Mn7FePd6Ni2 (space group C2) by PBEsol (remark: not the ground state; doubtful: the cell and its end members may not have kept one structure) => energy relative to the composition-weighted average of Mn₄Pd₃Ni and Fe₄Pd₃Ni in their I4/mmm forms 18.60 meV/atom
MnFe₇Pd₆Ni₂ (space group C2) by PBEsol (remark: doubtful: the cell and its end members may not have kept one structure) => energy relative to the composition-weighted average of Mn₄Pd₃Ni and Fe₄Pd₃Ni in their I4/mmm forms 10.36 meV/atom